Computed values

compound, space group, system, theory, remark, result
Zn2GeSiN4, I-4, electrons, HSE06 + SOC, -, highest power factor over relaxation time (300 K) 2.2 ×10¹⁰ W/(m K² s); highest power factor over relaxation time (600 K) 6.0 ×10¹⁰ W/(m K² s); highest power factor over relaxation time (900 K) 11 ×10¹⁰ W/(m K² s)
3R-tungsten diselenide, -, free carriers (electrons), r2SCAN + SOC, "The undoped crystal's own electrons and holes change the coefficient by 10 μV/K or more up to 10¹⁸ per cm³ at 900 K, and the second set's often at heavier doping and lower temperature too. Those values hang on the gap, and on giving electrons and holes the same relaxation time. r2SCAN usually makes a gap too narrow. HSE06 gives these bands a gap of 1.36 eV", "highest power factor over relaxation time (with a coefficient of at least 100 microvolt per K, 300 K) 9.1 ×10¹⁰ W/(m K² s)"
MgZnSe₂, Pmn2₁, free carriers (electrons), r2SCAN + SOC, -, highest power factor over relaxation time (300 K) 1.7 ×10¹⁰ W/(m K² s); highest power factor over relaxation time (600 K) 4.7 ×10¹⁰ W/(m K² s); highest power factor over relaxation time (900 K) 8.3 ×10¹⁰ W/(m K² s)
Ca(N3)2, Fddd, electrons, r2SCAN + SOC, -, highest power factor over relaxation time (300 K) 6.0 ×10¹⁰ W/(m K² s); highest power factor over relaxation time (600 K) 16 ×10¹⁰ W/(m K² s); highest power factor over relaxation time (900 K) 26 ×10¹⁰ W/(m K² s)
Ba₃SrCa₂W₂O₁₂, P1, free carriers (electrons), HSE06 + SOC, -, highest power factor over relaxation time (300 K) 17 ×10¹⁰ W/(m K² s); highest power factor over relaxation time (600 K) 34 ×10¹⁰ W/(m K² s); highest power factor over relaxation time (900 K) 41 ×10¹⁰ W/(m K² s)
AgBi₂InS₅, Cmc2₁, valence-band holes, HSE06 + SOC, -, highest power factor over relaxation time (300 K) 6.6 ×10¹⁰ W/(m K² s); highest power factor over relaxation time (600 K) 14 ×10¹⁰ W/(m K² s); highest power factor over relaxation time (900 K) 18 ×10¹⁰ W/(m K² s)
ZnBeSe₂, P-4m2, valence-band holes, HSE06 + SOC, -, "highest power factor over relaxation time (with a coefficient of at least 100 microvolt per K, 300 K) 6.3 ×10¹⁰ W/(m K² s); highest power factor over relaxation time (with a coefficient of at least 100 microvolt per K, 600 K) 23 ×10¹⁰ W/(m K² s)"
TlSe-type InGaSe₂, I4/mcm, free carriers (electrons), r2SCAN + SOC, "The undoped crystal's own electrons and holes change the coefficient by 10 μV/K or more up to 10¹⁹ per cm³ at 300 K, up to 10²⁰ at 600 K and up to 10²⁰ at 900 K, and the second set's often at heavier doping and lower temperature too. Those values, of which some even have their sign reversed, hang on the overlap, and on giving electrons and holes the same relaxation time. r2SCAN can close a real gap. HSE06 gives these bands a gap of 0.10 eV", highest power factor over relaxation time (300 K) 2.7 ×10¹⁰ W/(m K² s); highest power factor over relaxation time (600 K) 9.7 ×10¹⁰ W/(m K² s); highest power factor over relaxation time (900 K) 18 ×10¹⁰ W/(m K² s)
LaBiO4, P21/c, electrons, r2SCAN + SOC, -, highest power factor over relaxation time (300 K) 3.0 ×10¹⁰ W/(m K² s); highest power factor over relaxation time (600 K) 8.1 ×10¹⁰ W/(m K² s); highest power factor over relaxation time (900 K) 14 ×10¹⁰ W/(m K² s)
AuAsTe, Pca2₁, free carriers (electrons), r2SCAN + SOC, "The undoped crystal's own electrons and holes change the coefficient by 10 μV/K or more up to 10¹⁸ per cm³ at 600 K and up to 10¹⁹ at 900 K, and the second set's often at heavier doping and lower temperature too. Those values hang on the gap, and on giving electrons and holes the same relaxation time. r2SCAN usually makes a gap too narrow. HSE06 gives these bands a gap of 0.72 eV", "highest power factor over relaxation time (with a coefficient of at least 100 microvolt per K, 300 K) 6.4 ×10¹⁰ W/(m K² s); highest power factor over relaxation time (with a coefficient of at least 100 microvolt per K, 600 K) 36 ×10¹⁰ W/(m K² s)"
SrBr2·H2O, Pnma, electrons, r2SCAN + SOC, -, "highest power factor over relaxation time (with a coefficient of at least 100 microvolt per K, 300 K) 2.4 ×10¹⁰ W/(m K² s); highest power factor over relaxation time (with a coefficient of at least 100 microvolt per K, 600 K) 6.6 ×10¹⁰ W/(m K² s); highest power factor over relaxation time (with a coefficient of at least 100 microvolt per K, 900 K) 16 ×10¹⁰ W/(m K² s)"
Rb3Ta(O2)4, I-42m, electrons, r2SCAN + SOC, -, highest power factor over relaxation time (300 K) 11 ×10¹⁰ W/(m K² s); highest power factor over relaxation time (600 K) 22 ×10¹⁰ W/(m K² s); highest power factor over relaxation time (900 K) 27 ×10¹⁰ W/(m K² s)